Simulation summary

At the DFT-r2SCAN level, V_O defect in amorphous In-Ga-Zn oxide, In/Ga/Zn = 3/2/1 (realization no. 2 of the 174-atom cell) (remark: a learned potential made the glass; not checked against measurements) shows an all-O-site mean energy relative to the global minimum found, q = +2, each site only locally optimized of 1.51 eV and a spread (standard deviation) of the site energies over all O sites in charge state +2, each locally relaxed of 0.65 eV. According to DFT-r2SCAN, O vacancy in amorphous In–Ga–O with a cation ratio In:Ga of 1:1 (realization no. 1 of the 180-atom cell) (remark: a learned potential made the glass; not checked against measurements) has an all-O-site mean energy relative to the global minimum found, q = +2, each site only locally optimized of 1.76 eV and a spread (standard deviation) of the site energies over all O sites in charge state +2, each locally relaxed of 0.76 eV. At the DFT-r2SCAN level, O vacancy in amorphous In–Zn–O with a cation ratio In:Zn of 2:1 (realization no. 7 of the 168-atom cell) (remark: a learned potential made the glass; not checked against measurements) shows an all-O-site mean energy relative to the global minimum found, q = +2, each site only locally optimized of 1.18 eV and a spread (standard deviation) of the site energies over all O sites in charge state +2, each locally relaxed of 0.52 eV. According to DFT-r2SCAN, O vacancy in amorphous Ga–Zn–O with a cation ratio Ga:Zn of 1:2 (realization no. 2 of the 156-atom cell) (remark: a learned potential made the glass; not checked against measurements) has an all-O-site mean energy relative to the global minimum found, q = +2, each site only locally optimized of 1.96 eV and a spread (standard deviation) of the site energies over all O sites in charge state +2, each locally relaxed of 0.79 eV. At the DFT-r2SCAN level, amorphous indium gallium zinc oxide (In:Ga:Zn = 1:1:2 in atomic ratio) with interstitial hydrogen (realization no. 6 of the 162-atom cell) (remark: a learned potential made the glass; not checked against measurements) shows a site-averaged energy over all O sites above the lowest-energy form found, q = +1 of 0.89 eV and an energy standard deviation across all O sites, charge +1 of 0.38 eV. At the DFT-r2SCAN level, amorphous indium gallium zinc oxide (In:Ga:Zn = 2:1:3 in atomic ratio) with interstitial hydrogen (realization no. 5 of the 162-atom cell) (remark: a learned potential made the glass; not checked against measurements) shows a site-averaged energy over all O sites above the lowest-energy form found, q = +1 of 1.03 eV and an energy standard deviation across all O sites, charge +1 of 0.40 eV. At the DFT-r2SCAN level, interstitial H in amorphous In-Zn-O with an In/Zn atomic ratio of 1/2 (realization no. 6 of the 156-atom cell) (remark: a learned potential made the glass; not checked against measurements) shows a site-averaged energy over all O sites above the lowest-energy form found, q = +1 of 0.75 eV and an energy standard deviation across all O sites, charge +1 of 0.31 eV. According to DFT-r2SCAN, interstitial H in amorphous In-Zn oxide (In:Zn = 5:1) (174-atom sample no. 1) (remark: a learned potential made the glass; not checked against measurements) has a site-averaged energy over all O sites above the lowest-energy form found, q = +1 of 0.74 eV and an energy standard deviation across all O sites, charge +1 of 0.38 eV.